Simulation summary

KBi3O4Br2 (space group Amm2)
functional: r2SCAN
occupation n_3p per K atom: 6.0
band center ε_3p − E_VBM of occupied K states: -11.35 eV
occupation n_6s per Bi atom: 1.7
band center ε_6s − E_VBM of occupied Bi states: -8.21 eV
occupation n_6p per Bi atom: 1.4
band center ε_6p − E_VBM of occupied Bi states: -3.04 eV

Sc4AsO2 (space group Cccm)
functional: r2SCAN
occupation n_3d per Sc atom: 1.7
occupied Sc 3d band center relative to the Fermi level: -2.70 eV
occupation n_4s per As atom: 1.6
occupied As 4s band center relative to the Fermi level: -11.59 eV
occupation n_4p per As atom: 4.1
occupied As 4p band center relative to the Fermi level: -3.52 eV